Computed values

Crystal & Symmetry & Case & Functional & Remark & Result & lab value \\
\hline
orthorhombic ordered W0.5Mo0.5 & Cmmm & - & DFT-PBE & - & lattice parameter a 3.174 Å; cell parameter along the b axis 4.485 Å; lattice constant c 13.46 Å; density 14.55 g/cm^3; average nearest-neighbor distance ⟨dNN⟩ 2.742 Å; smallest interatomic separation 2.738 Å & - \\
trigonal CGeSi2(11-20) surface & P3m1 & 3.4 Å slab & DFT-r2SCAN & doubtful: it includes the strain energy of another functional's geometry & γ_surf 0.4 J/m² & - \\
hexagonal AlInO3(10-10) surface & P6_3/mmc & 5.6 Å slab & DFT-PBEsol & - & calculated direct band gap 1.576 eV & - \\
rhombohedral Cd2IP(11-20) surface & R3m & 6.5 Å slab & PBE+D3 & - & electron affinity 3.5 eV & - \\
Fe2PtPd & Pmmm & (110) surface, 8.7 Å film & DFT-PBEsol & - & D(E) averaged from about 0.2 eV below to about 0.2 eV above EF 0.917 states/eV per atom; electron spin polarization in an energy window around EF -61.58 %; largest atomic spin magnetic moment 3.007 μB & - \\
trigonal AuSScSe & P3m1 & - & PBE+D3(BJ) & doubtful & lattice constant c 6.158 Å & - \\
trigonal Al3GaIn2N6 & P3m1 & neutral vacancy on the N sublattice (site 6 of 6), 36-atom cell, chemical potentials of the pure elements & DFT-PBE & - & E_f 1.1 eV & - \\
SnSi3Ge4 & P-43m & - & DFT-PBEsol & - & lattice parameter a 5.676 Å & - \\
WC-type tungsten mononitride(11-20) surface & - & 4.3 Å slab & DFT-PBE & - & work function Φ 4.1 eV & WN (phase not stated): work function 5 eV (capacitor top electrode material) \\
rhombohedral Al2C3Ta5 & R-3m & - & DFT-PBE & - & E_form -0.6 eV per atom & - \\
orthorhombic NiSiTi & Pnma & - & DFT-PBEsol & - & D(E) averaged from about 0.4 eV below to about 0.4 eV above EF 0.529 states/eV per atom & - \\
LiHg3 & P63/mmc & (0001) surface, 7.2 Å film & DFT-r2SCAN & doubtful & average nearest-neighbor distance ⟨dNN⟩ 3.072 Å; smallest interatomic separation 2.939 Å & - \\
L12 Fe3Pt(111) surface & Pm-3m & 6.5 Å slab & DFT-PBE & - & D(E) averaged from about 0.2 eV below to about 0.2 eV above EF 1.323 states/eV per atom; electron spin polarization in an energy window around EF -74.01 %; largest atomic spin magnetic moment 2.886 μB & - \\
trigonal As3GaIn2 & P3m1 & neutral interstitial H atom, 24-atom cell, chemical potentials of the pure elements & DFT-r2SCAN & doubtful & E_f 1.4 eV & - \\
α-tin(II) oxide & P4/nmm & two-dimensional (2D) nanosheet, 2L & PBE+D3 & - & ionization potential 4.5 eV & SnO (P4/nmm): ionisation energy 4.65 eV (film, p-type, measured in air, photoelectron spectroscopy in air) \\
rock-salt InN & Fm-3m & (001) surface, 11.6 Å film & DFT-PBEsol & doubtful & D(E) averaged from about 0.2 eV below to about 0.2 eV above EF 0.074 states/eV per atom & - \\